First-principles data

With DFT-r2SCAN, we obtain for Ba2 In5 Mg3 in P-4m2, #115 a real part ε_1 of the complex permittivity for 633 nm light of -4.4 and an ε_2 at 633 nm of 21. Calculations on Cu2 Y1 in P6/mmm, #191 with DFT-r2SCAN yield a real part ε_1 of the complex permittivity for 633 nm light of -14 and an ε_2 at 633 nm of 8.1. Calculations on Ga1 Ir1 Mn1 Zn1 in F-43m, #216 with DFT-r2SCAN yield a real part ε_1 of the complex permittivity for 633 nm light of -0.08 and an ε_2 at 633 nm of 12. Calculations on C1 P2 S3 Sc6 in C2/m, #12 with DFT-r2SCAN yield a real part ε_1 of the complex permittivity for 633 nm light of 8.8 and an ε_2 at 633 nm of 3.2. With DFT-r2SCAN, we obtain for O1 Zr2 in P-3m1, #164 a real part ε_1 of the complex permittivity for 633 nm light of 2.0 and an ε_2 at 633 nm of 18. With DFT-r2SCAN, we obtain for In1 Pd2 in C2/m, #12 a real part ε_1 of the complex permittivity for 633 nm light of -8.5 and an ε_2 at 633 nm of 17. With DFT-r2SCAN, we obtain for Ag1 Co2 La4 in Cmcm, #63 a real part ε_1 of the complex permittivity for 633 nm light of -5.8 and an ε_2 at 633 nm of 20. Calculations on ZrAl3-type Pd3Tl in I4/mmm, #139 with DFT-r2SCAN yield a real part ε_1 of the complex permittivity for 633 nm light of -12 and an ε_2 at 633 nm of 21. With DFT-r2SCAN, we obtain for NiIr4CuGa2 in P4/mmm a real part ε_1 of the complex permittivity for 633 nm light of 1.9 and an ε_2 at 633 nm of 22. With DFT-r2SCAN, we obtain for In4 Pd15 Pt1 in P4/mmm, #123 a real part ε_1 of the complex permittivity for 633 nm light of -5.8 and an ε_2 at 633 nm of 21. With r2SCAN+rVV10, we obtain for Ba1 Bi12 Rh4 in Im-3, #204 a real part ε_1 of the complex permittivity for 633 nm light of -0.23 and an ε_2 at 633 nm of 33. With DFT-r2SCAN, we obtain for Pt1 S1 Sc4 Se2 in P2/m, #10 a real part ε_1 of the complex permittivity for 633 nm light of 2.8 and an ε_2 at 633 nm of 9.3.